Calculated properties

B3LYP-D4/C-PCM run on second intermediate of Si-O bond breaking in the aqueous etching of SiO2 by HF (modeled with the Si(OH)2F-OSi(OH)3 cluster), 4 further explicit waters, etchant at 1 mol/L, associative path; at this point: adduct finished: Si-O distance (bond to the leaving group) = 1.875 Å
rev-vdW-DF2//r²SCAN+rVV10 run on bare (111) surface of cubic bixbyite Y2O3, etch step *OH + *OH → *O + H2O(g) (H2O forming from OH and a neighbouring OH; once the site has reacted with 2 HBr), simulation cell of 1.94 nm² (remark: not checked against measurements; the initial surface may have a lower form) finished: reaction energy (to the separated products) = 3.28 eV, reaction energy (to the adsorbed products, before desorption) = 1.98 eV
r²SCAN run on Mo diffusion along the coincidence interface of Ru(0001) with Ta-terminated WC-type TaN(0001), domain-matched at 16:13 surface unit cells, 13.9° twist, TaN carrying strains of 2.2% and 2.2% (remark: this method missed its lab check; an idealized interface) finished: energy of the substitutional Mo above the most stable state of Mo there = 0.00 eV
r²SCAN run on non-crystalline In–Ga–Zn oxide with [In]:[Ga]:[Zn] = 5:1:6, Zn atom (bonded to 4 O; 3.64 Å from the defect) at an O vacancy (charge +2; the missing O was bonded to 2 In and 2 Zn; nearest metals Zn at 2.1 Å, In at 2.2 Å, In at 2.3 Å, Zn at 2.4 Å and Zn at 3.2 Å) (remark: such values missed their lab check; a learned potential made the glass) finished: quadrupole coupling C_Q of ⁶⁷Zn = 23.0 MHz, field-gradient asymmetry η = 0.88
r²SCAN+rVV10 run on wurtzite ZnO with 25% Cd on the cation sublattice, -2% biaxially strained (0001) film, disorder represented by a single Zn36Cd12O48 SQS, concerted polarization flip through the flat-layered hexagonal structure finished: volume per cation site (at the transition state) = 21.20 Å³, c/a ratio (at the transition state) = 1.422, calculated band gap (at the transition state) = 0.7 eV
r²SCAN run on non-crystalline In–Ga–Zn oxide with [In]:[Ga]:[Zn] = 3:1:1, O atom (bonded to 1 In and 3 Zn; 2.62 Å from the defect) at interstitial H (charge -1; as H on metal; nearest metals Zn at 1.6 Å, In at 1.9 Å, In at 2.3 Å, Zn at 3.0 Å and Zn at 3.5 Å) (remark: such values missed their lab check; a learned potential made the glass; usually not the lowest form at this charge) finished: quadrupole coupling C_Q of ¹⁷O = -0.67 MHz, field-gradient asymmetry η = 0.53
r²SCAN+rVV10 run on fluorine-passivated β-Ga2O3(010) with 11.6 fluorine atoms per nm², ligand transfer F* + Htfac → tfac* + HF (tfac = trifluoroacetylacetonate), which hands tfac to a top Ga atom (originally bonded to 3 F and 2 O), surface area of 1.37 nm² per cell (remark: the surface is metastable, as it has a lower form) finished: length of the new O-Ga bond in the product = 1.90 Å
transition-state theory on r²SCAN+rVV10 run on α-cristobalite SiO2(101) with 4.9 single silanols per nm², reaction O-SiH3* + H2Se → O-SiH2(SeH)* + H2 (co-reactant's ligand exchange; following O-H* + SiH3(NiPr2) → O-SiH3* + HNiPr2; the grafted Si is bonded to one O of the surface), 1.63 nm² cell (remark: this method missed its lab check on barriers) finished: log10 of the rate of crossing the barrier in s⁻¹ (from the gas at 1 Torr, per free site, 100 °C) = -16.0, log10 of the rate of crossing the barrier in s⁻¹ (from the gas at 1 Torr, per free site, 200 °C) = -12.4, log10 of the rate of crossing the barrier in s⁻¹ (from the gas at 1 Torr, per free site, 300 °C) = -10.0, log10 of the rate of crossing the barrier in s⁻¹ (from the gas at 1 Torr, per free site, 400 °C) = -8.3, log10 of the rate constant of crossing the barrier in s⁻¹ (from the adsorbed state, 100 °C) = -11.0, log10 of the rate constant of crossing the barrier in s⁻¹ (from the adsorbed state, 200 °C) = -6.4
r²SCAN molecular dynamics run on monoclinic HfO2(-111), starting from the bare surface, with 2 Br put in place of O at 3.1 per nm², recoil ejection of HfBr from the surface, Hf at z_top − 2.50 Å (z_top = highest atom), HfBr kicked as one unit along the outward normal with its shared ligands, bonded to the surface via 4 Hf-O, 1 Hf-Br and 1 Br-Hf, A = 1.31 nm², T = 0 K, 27.44 eV recoil, single trajectory, fragment = kicked atoms + ligands that went with them − any that came off finished: kinetic energy of the departing fragment along the normal (at 275.31 fs) = 2.49 eV
a mean-field microkinetic model on optB88-vdW//rev-vdW-DF2 (worse than guessing on published processes) run on thermal ALD of Ni2Al3 on Al-terminated Ni2Al3(10-11) from Ni(tmeda)Cl2, then Al(N(CH3)2)3, then H2, doses: 10 Pa for 2 s then 100 Pa for 10 s then 100 Pa for 10 s, with 5 s purges, tmeda: tetramethylethylenediamine (remark: this model missed its lab check; the precursor already loosens a ligand as it lands; the model has no sink for the precursor's carbon, so any that stays limits growth; self-limited growth, off the film's composition, with solid C favoured; the amount may depend on the film's assumed reach; not yet steady) finished: net Al growth per cycle (400 °C) = 4.2 atoms/nm², net Ni growth per cycle (400 °C) = 7.0 atoms/nm²
HSE06 run on 4H-SiC (P63mc), Sc on Si's site next to interstitial C, 4H polytype, charge 0, spin 1/2, on the quasi-cubic site of Si, about Cs symmetry, nucleus: C with 1 C at 1.29 Å, 2 Si at 1.86 Å and 1 Sc at 2.34 Å, with the most spin finished: principal ¹³C hyperfine value (smallest in size) = 14.0 MHz, principal ¹³C hyperfine value (middle in size) = 14.3 MHz, principal ¹³C hyperfine value (largest in size) = 106 MHz, core-polarization part of the isotropic ¹³C hyperfine coupling = -33.9 MHz
PBE0-D3(BJ)/SMD//B3LYP-D4 run on aqueous cleavage of the Si-O bond of Si-OH at a corner of the cage Si4O6, whose other corners bear H (a cluster model of SiO2) by acid hydrolysis with H3O⁺, associative attack at 1 molar etchant, with 3 more water molecules included explicitly (remark: this method missed its lab check; probably too high, as the hydronium must stay beside the bond) finished: Gibbs energy barrier at 25 °C (largest rise from the reactants or any minimum reached first) = 70.8 kJ/mol, log10 of the Eyring rate per bond in s⁻¹ (25 °C, 1 mol/L of etchant) = 0.4
LAK on r²SCAN geometries run on amorphous oxide of In and Ga in the atomic ratio 1:2, O atom (bonded to 2 In and 2 Ga at 1.86 to 2.19 Å), undefected host, quenched structure no. 7 (remark: such values missed their lab check; a learned potential made the glass) finished: quadrupole coupling C_Q of ¹⁷O = -1.42 MHz
HSE06 on r²SCAN geometries run on amorphous In-Ga-Zn oxide (In:Ga:Zn = 2:1:3), O atom (bonded to 2 Ga and 2 Zn; 3.48 Å from the defect) at an O vacancy holding one H (charge -1; as H on metal; the missing O was bonded to 1 In, 1 Ga and 1 Zn; nearest metals Zn at 1.7 Å, Ga at 1.7 Å, In at 2.3 Å, In at 2.8 Å and Zn at 3.2 Å) (remark: such values missed their lab check; a learned potential made the glass; it may ionize in a larger cell; metals trap two of the electrons, and in HSE06 such forms are almost never as stable as charge +1) finished: quadrupole coupling C_Q of ¹⁷O = -2.86 MHz
HSE06 on r²SCAN geometries run on amorphous oxide of In and Zn in the atomic ratio 1:3, Zn atom (bonded to 4 O; 3.68 Å from the defect) at an O vacancy (charge +2; the missing O was bonded to 2 In and 1 Zn; nearest metals In at 2.4 Å, In at 2.4 Å, Zn at 2.7 Å, Zn at 3.0 Å and Zn at 3.4 Å) (remark: such values missed their lab check; a learned potential made the glass) finished: quadrupole coupling C_Q of ⁶⁷Zn = -16.5 MHz
PBEsol run on zinc-blende ZnS(110), with one H2S for each top Zn, a third of them split into SH and H, band of the bend of SH bonded to three Zn (the lower in wavenumber of 2 such; one mode per cell) at the reacting site after the step S-H* + HfCl4 → S-HfCl3* + HCl, 1.2 nm² cell (remark: the product may have lower forms; less sure, as it couples to atoms that were held) finished: harmonic wavenumber = 606 cm-1
LC-ωPBE-D3(BJ)/SMD//B3LYP-D4 run on acid hydrolysis of the Si–O bond in the SiO2 cluster model SiF3-OSi(OH)3 by aqueous H3O⁺, associative attack at 1 molar etchant, with 6 more water molecules included explicitly (remark: this method missed its lab check; probably too high, as the hydronium must stay beside the bond) finished: Gibbs energy barrier at 25 °C (largest rise from the reactants or any minimum reached first) = 46.6 kJ/mol, log10 of the Eyring rate per bond in s⁻¹ (25 °C, 1 mol/L of etchant) = 4.6
PBEsol run on adsorbate-free Ru(0001), band of the antisymmetric deformation of CH3 bonded to Si (mixed with the antisymmetric deformation of CH3 bonded to Ru and Si; 2 modes per cell) at the reacting site before the step SiMe3* → SiMe2* + Me* (earlier: SiMe3(NMe2) dissociates at its bond to NMe2), in-plane cell area of 1.0 nm² (remark: not checked against measurements) finished: infrared intensity (per cell, field normal to the surface) = 0.0 km/mol
rev-vdW-DF2 run on bare Au(111) substrate, ordered monolayer of the phosphonic acid C4H11O3P (R-PO(OH)2 → RPO3* + H2, R = butyl), molecular coverage 4.58 nm⁻², 1 per periodic cell (remark: this kind of calculation missed its lab check; such tilts were far too large; without the herringbone reconstruction) finished: tilt of the tails from the surface normal = 40 degrees
r²SCAN+rVV10//rev-vdW-DF2 run on reaction Hf(CH3NCH2)(N(CH3)2)3* → Hf(N(CH3)2)3* + CH3NCH2* on Si-terminated HfSi(210) (axes b < c < a) (remark: this method puts whole depositions too far uphill) finished: reaction energy (each species adsorbed separately) = -0.04 eV
ωB97M-V/SMD//B3LYP-D4 run on Si–N bond-breaking reaction between H2PO4⁻ and a cluster mimicking silicon nitride (Si(NH2)(OH)2-N(SiH3)2) under aqueous conditions, associative attack at 1 molar etchant, with 3 more water molecules included explicitly (remark: this method missed its lab check) finished: electronic energy of the reactant complex relative to the separated reactants = -61.8 kJ/mol, electronic energy of the first transition state relative to the separated reactants (Si-O forms) = -43.0 kJ/mol, electronic energy of the first intermediate relative to the separated reactants (adduct) = -95.4 kJ/mol, electronic energy of the second transition state relative to the separated reactants (H transfer) = -53.0 kJ/mol, electronic energy of the second intermediate relative to the separated reactants (adduct) = -64.1 kJ/mol, electronic energy of the third transition state relative to the separated reactants (Si-N breaks) = -53.8 kJ/mol
HISS run on a Ge dangling bond (backed by three Ge) with P in place of the Ge near the interface of GeO2 on Ge(001), 0.8 Å into the Ge from interface 1 (remark: one site in one model; not checked against measurements) finished: passivation reaction energy (negative if exothermic) exchanging atoms with black P and Ge (Fermi level at mid-gap of Ge) = -0.83 eV
r²SCAN run on rutile SnO2 (P42/mnm, no. 136), Ca dopant on a Sn site (Ca_Sn), N↑ − N↓ equivalent to 3 μB at q = +1 and 2 μB at q = 0 (remark: the spin is unsure; a lower electronic state was found; one charge would lose its carrier to a band; such barriers missed their lab check, and real ones can be far lower) finished: Marcus capture barrier (electron capture at charge +1) = 2.09 eV, classical capture barrier from the configuration-coordinate curves (hole capture at charge 0) = 0.30 eV, Marcus capture barrier (hole capture at charge 0) = 0.30 eV
r²SCAN+rVV10 run on GeS2 in the amorphous state, one CO molecule, lowest-energy site in one cell, centered 3.73 Å from the nearest atom of the pristine glass, shortest contact O–S 3.42 Å (remark: not checked against measurements; a learned potential made the glass) finished: solution energy (from the free gas, negative if bound) = -0.29 eV, zero-point correction to the solution energy = 0.02 eV
r²SCAN run on non-crystalline In–Ga–Zn oxide with [In]:[Ga]:[Zn] = 4:1:1, O atom (bonded to 2 Ga and 1 Zn; 3.83 Å from the defect) at interstitial H (charge -1; as a hydroxyl; nearest metals Zn at 2.3 Å, In at 2.6 Å, In at 2.6 Å, Zn at 2.9 Å and In at 3.0 Å) (remark: such values missed their lab check; a learned potential made the glass; it may ionize in a larger cell; metals trap two of the electrons, and in HSE06 such forms are almost never as stable as charge +1) finished: quadrupole coupling C_Q of ¹⁷O = 5.97 MHz, field-gradient asymmetry η = 0.13
ωB97X-D3(BJ) run on reactant complex of the gas-phase oxidative addition Pt(CH3)2(cod) + HF → PtH(CH3)2(cod)F, singlet; cod: 1,5-cyclooctadiene finished: entropy at 298 K and 1 bar relative to the separated reactants = -117.6 J/(mol K), total Hirshfeld charge on the first reactant's atoms = 0.10 e
r²SCAN with semicore states run on amorphous oxide of Ga and Zn in the atomic ratio 1:2, Zn atom (bonded to 4 O at 1.89 to 2.12 Å), undefected host, quenched structure no. 7 (remark: such values missed their lab check; a learned potential made the glass) finished: quadrupole coupling C_Q of ⁶⁷Zn = 20.6 MHz
RPBE on PBEsol geometries run on Ta (Im-3m, no. 229), O interstitial at the 1/2⟨111⟩ 71° mixed dislocation, b = 1/2⟨111⟩, line direction ⟨111⟩, slip plane (110), defect spacing of 8.5 Å along the line (remark: the same calculation in r2SCAN missed its lab check) finished: binding energy to the dislocation (positive if they attract) = 0.24 eV
r²SCAN+rVV10 run on wurtzite AlN with Be on 4.17% of the cation sites and Ti on 4.17% of the cation sites, stress-free, one quasi-random Al44Be2Ti2N48 cell finished: mean Bader charge of Al = 2.50 e, mean Bader charge of Be = 1.73 e, mean Bader charge of Ti = 2.05 e, mean Bader charge of N = -2.45 e
optB86b-vdW on r²SCAN geometries run on RuAl (Pm-3m, no. 221), Nb diffusing by the vacancy mechanism, starting from an Nb_Ru–V_Ru pair, whose minimum-energy arrangement puts Nb on the Al sublattice (remark: not checked against measurements; the host rearranges differently round the pair and the lone vacancy) finished: solute-vacancy binding energy (positive if they attract) = 0.54 eV
r²SCAN+rVV10 run on rock-salt MgO with 2 Al for Mg and 1 Mg vacancy in 16 formula units, lowest arrangement found, stress-free, space group I4/mmm (remark: not checked against measurements) finished: effective coordination number of Al = 5.5, largest displacement of Al from its ideal site = 0.00 Å, largest displacement of O from its ideal site = 0.24 Å
r²SCAN run on GaAs:Zr (F-43m, [Zr] = 1.4×10²¹ cm⁻³, 6.25% of the Ga sublattice), regularly spaced neutral dopants, constrained to the pristine r2SCAN cell, no SO coupling (remark: not checked against measurements) finished: shift of the valence band edge on doping (aligned at the host's cores) = -0.213 eV, spectral weight kept by the valence band edge = 89 %, share of the valence band edge on Zr = 5.6 %, spin splitting of the valence band edge (minority minus majority) = 0.019 eV, shift of the conduction band edge on doping (aligned at the host's cores) = 0.135 eV, spectral weight kept by the conduction band edge = 86 %